First-principles data

| Crystal | Symmetry | System | Method | Remark | Result |
|---|---|---|---|---|---|
| 2H-WSe2 | P63/mmc | interstitial Mg | DFT-HSE06 | a lower state may be missing; a less sure level; this method missed its lab check | transition level above valence band (+2/+1) 1.07 eV; transition level below conduction band (+2/+1) 0.45 eV |
| Zn on Mo's site in free-standing monolayer 2H-MoS2 | - | - | dielectric-dependent range-separated hybrid r²SCAN | such values missed their lab check | transition level above valence band (-1/-2) 2.63 eV; transition level below conduction band (-1/-2) 0.13 eV; transition level relative to the vacuum level (-1/-2) -4.03 eV |
| monoclinic Ga2O3 | - | oxygen divacancy, on O bonded to 3 Ga at 1.91 Å on average and O bonded to 4 Ga at 2.01 Å on average, magnetization 1 μB per cell at charge +3 and 0 μB per cell at charge +2, not the lowest-energy form at charge +2 | DFT-r2SCAN | one charge is never the lowest (negative U); the pair isn't bound at some charges; this method missed its lab check | transition level above valence band (+3/+2) 0.81 eV; transition level below conduction band (+3/+2) 2.22 eV |
| 4H-SiC | P63mc | interstitial Co, in its lowest form at each charge | DFT-r2SCAN | not checked against measurements | transition level above valence band (+1/-1) 1.28 eV; pressure coefficient of the transition level's height above the valence band (+1/-1) 0 meV/GPa; pressure coefficient of the transition level's depth below the conduction band (+1/-1) 2 meV/GPa |
| anatase (TiO2) | - | interstitial Cu atom | DFT-HSE06 | a lower state may be missing; less sure for a partly filled d or f shell; the host's gap is unsure; this method missed its lab check | transition level above valence band (+3/+2) 1.30 eV; transition level below conduction band (+3/+2) 2.39 eV; transition level above valence band (+2/+1) 3.14 eV; transition level below conduction band (+2/+1) 0.55 eV |
| ZrO2 | P42/nmc | Pd on Zr's site | r²SCAN with HSE06 band edges | less sure for a partly filled d or f shell; the host's gap may be too narrow | transition level above valence band (+3/+2) 0.76 eV; transition level below conduction band (+3/+2) 4.95 eV; transition level above valence band (+2/0) 1.66 eV; transition level below conduction band (+2/0) 4.05 eV; transition level above valence band (0/-2) 2.76 eV; transition level below conduction band (0/-2) 2.95 eV |
| ferroelectric LiTaO3 | R3c | N on O's site | r²SCAN with HSE06 band edges | the host's gap is unsure; this method missed its lab check | transition level above valence band (+4/+2) 2.09 eV; transition level below conduction band (+4/+2) 3.34 eV; transition level above valence band (+2/-1) 2.12 eV; transition level below conduction band (+2/-1) 3.31 eV |
| YAG (Y3Al5O12) | Ia-3d | W on Al's site, on the 16a site with 6 O neighbours at a mean 1.92 Å | DD-RSH-CAM | spin-orbit coupling matters here, and is left out; less sure for a partly filled d or f shell; a charge may not be stable; the carriers may be the host's own; the host's gap may be too wide | transition level above valence band (-1/-2) 7.88 eV; transition level below conduction band (-1/-2) 0.21 eV; transition level above valence band (-2/-3) 7.99 eV; transition level below conduction band (-2/-3) 0.10 eV |
| alpha-quartz SiO2 | P3221 | defect pair of Si-site Mg and Si-site Sn, net magnetization 0 μB (q = 0), 1 μB (q = -1) | DFT-HSE06 | it has rearranged away from the named sites | transition level above valence band (0/-1) 3.25 eV; transition level below conduction band (0/-1) 4.57 eV |
| sapphire (Al2O3) | - | Al-site Os, net magnetization 1 μB (q = -2), 0 μB (q = -3) | DFT-HSE06 | one charge is never the lowest (negative U) | transition level above valence band (-2/-3) 7.04 eV; transition level below conduction band (-2/-3) 1.07 eV |
| 2H-MoTe2 | - | interstitial Cl atom | r²SCAN+rVV10 with HSE06 band edges | a lower state may be missing | transition level above valence band (+1/-1) 0.38 eV; transition level below conduction band (+1/-1) 0.81 eV |
| antimonselite (Sb2Se3) | - | Sb-site Er, Wyckoff position 4c, coordinated by 6 Se at an average distance of 2.95 Å | DFT-HSE06 | the carriers may be the host's own; 4f levels left out | transition level above valence band (+2/0) 0.32 eV; transition level below conduction band (+2/0) 1.15 eV |